formula & case & functional & remark & result \\
\hline
hexagonal Pt2B(0001) on a hexagonal Ru(10-11) substrate & - & r2SCAN+rVV10 & - & work of separation 4.55 J/m²; shortest distance across 2.65 Å; contact potential 0.36 eV \\
Pt2Sn3 on α-Ga2O3(0001) & - & r2SCAN & - & interface energy 1.31 J/m² \\
hexagonal MoSe2(0001) on an orthorhombic TaVO5(101) substrate & - & r2SCAN+rVV10 & - & work of separation 0.15 J/m²; shortest distance across 2.87 Å; interface dipole -1.07 eV \\
Ru impurity at the Ni site of the NiSi(010)/Si(001) heterointerface & 1.69×10¹⁴ cm⁻² & HSE06 & an idealized interface; the same calculation in r2SCAN failed its lab check & energy relative to the main interface site (in place of Ni, in the second atomic layer of NiSi) 0.00 eV; energy relative to the main interface site (in place of Ni, in the interior of NiSi) 0.34 eV \\
Zr3Si2 deposited on Si(111), with N segregated at the interface & - & r2SCAN with HSE06 band edges & this method failed its lab check & electron barrier 0.37 eV; hole barrier 0.75 eV \\
arsenic replacing silicon at the interface between TiSi(001) and Si(111) & 1.95×10¹⁴ cm⁻² & HSE06 & the contact is strongly strained; an idealized interface; the same calculation in r2SCAN failed its lab check & segregation energy (from the interior of Si) -1.08 eV; segregation energy (from the interior of TiSi) -0.63 eV; partition energy (inside TiSi less inside Si) -0.44 eV \\
chalcopyrite MgGeAs2(100) on a cubic ZrO2(111) substrate & - & r2SCAN+rVV10 & - & work of separation 0.87 J/m²; shortest distance across 1.97 Å; interface dipole 0.60 eV \\
Pm-3m LaPd3(111) on R-3m RbLuO2(0001) & - & r2SCAN+rVV10 with HSE06 band edges & this method failed a lab check: a barrier's change between two metals on one substrate & electron barrier 4.41 eV; hole barrier 0.76 eV \\